Simulation summary

MACE-MPA-0+D3(BJ) (machine-learned potential) predicts that the 2H-SiC(10-10) surface (P63mc) (5.3-Å-thick slab passivated with hydrogen) has a surface energy relative to the bulk and H2 molecules of -0.117 J/m². DFT (PBEsol) predicts that the hexagonal diamond Sn(0001) surface (7.6-Å-thick slab passivated with hydrogen) has a surface energy relative to the bulk and H2 molecules of 0.369 J/m². PET-OMAD-S (machine-learned potential) predicts that the tetragonal SnSi2Ge3(100) surface (I-4m2) (6.1-Å-thick slab passivated with hydrogen) has a surface energy relative to the bulk and H2 molecules of 0.259 J/m². rev-vdW-DF2 predicts that the 2H-SiGe(11-20) surface (7.9-Å-thick slab passivated with hydrogen) (remark: doubtful: it includes the strain energy of another functional's geometry) has a surface energy relative to the bulk and H2 molecules of 0.378 J/m². DFT (PBE) gives the (10-10) surface of SnGe (P-3m1) (11.3 Å film, hydrogen-capped) a surface energy relative to the bulk and H2 molecules of 0.224 J/m². DFT (PBEsol) gives the monoclinic SiSn(010) surface (Cm) (8.4-Å-thick slab passivated with hydrogen) a surface energy relative to the bulk and H2 molecules of 0.229 J/m². DFT (PBEsol) predicts that the trigonal Si2GeSn(11-20) surface (P3m1) (8.1-Å-thick slab passivated with hydrogen) has a surface energy relative to the bulk and H2 molecules of 0.205 J/m². DFT-LDA gives the orthorhombic Si3Ge2Sn(100) surface (Imm2) (4.0-Å-thick slab passivated with hydrogen) (remark: doubtful: it includes the strain energy of another functional's geometry) a surface energy relative to the bulk and H2 molecules of 0.114 J/m². DFT (PBEsol) gives the trigonal SnSi3(11-20) surface (P3m1) (4.0-Å-thick slab passivated with hydrogen) a surface energy relative to the bulk and H2 molecules of 0.172 J/m². PET-OMat-S (machine-learned potential) predicts that the diamond cubic Si(111) surface (9.4-Å-thick slab passivated with hydrogen) has a surface energy relative to the bulk and H2 molecules of 0.063 J/m². DFT (PBEsol) predicts that the orthorhombic SnSi2(010) surface (Imm2) (6.1-Å-thick slab passivated with hydrogen) has a surface energy relative to the bulk and H2 molecules of 0.315 J/m². PBE+D3(BJ) predicts that the diamond-cubic Ge(001) surface (21.3-Å-thick slab passivated with hydrogen) (remark: doubtful: it includes the strain energy of another functional's geometry) has a surface energy relative to the bulk and H2 molecules of 0.791 J/m². DFT (PBEsol) gives the (010) surface of GeSi5 (Imm2) (5.8 Å film, hydrogen-capped) a surface energy relative to the bulk and H2 molecules of 0.177 J/m². DFT (PBEsol) predicts that the (010) surface of SnGe5 (Imm2) (6.2 Å film, hydrogen-capped) has a surface energy relative to the bulk and H2 molecules of 0.371 J/m². PET-OMAD-S (machine-learned potential) predicts that the trigonal Ge2Sn(11-20) surface (P-3m1) (4.2-Å-thick slab passivated with hydrogen) has a surface energy relative to the bulk and H2 molecules of 0.348 J/m². PET-MAD-S 1.6 (machine-learned potential) predicts that the trigonal SnSi5(11-20) surface (P3m1) (7.9-Å-thick slab passivated with hydrogen) has a surface energy relative to the bulk and H2 molecules of 0.191 J/m². PET-OMAD-S (machine-learned potential) predicts that the (10-11) surface of lonsdaleite (C) (P63/mmc) (12.5 Å film, hydrogen-capped) has a surface energy relative to the bulk and H2 molecules of -1.000 J/m². DFT (PBE) gives the rhombohedral SnSiGe2(11-20) surface (R3m) (8.4-Å-thick slab passivated with hydrogen) a surface energy relative to the bulk and H2 molecules of 0.235 J/m². PET-MAD-S 1.6 (machine-learned potential) gives the monoclinic GeSi3(001) surface (C2/m) (6.7-Å-thick slab passivated with hydrogen) a surface energy relative to the bulk and H2 molecules of 0.601 J/m². PET-OMat-S (machine-learned potential) gives the wurtzite SnC(11-20) surface (P63mc) (5.3-Å-thick slab passivated with hydrogen) a surface energy relative to the bulk and H2 molecules of -0.301 J/m². DFT (PBEsol) predicts that the orthorhombic Si3GeSn2(100) surface (Imm2) (6.1-Å-thick slab passivated with hydrogen) has a surface energy relative to the bulk and H2 molecules of 0.190 J/m². WC predicts that the trigonal Ge3Sn(11-20) surface (P3m1) (4.2-Å-thick slab passivated with hydrogen) (remark: doubtful: it includes the strain energy of another functional's geometry) has a surface energy relative to the bulk and H2 molecules of 0.241 J/m².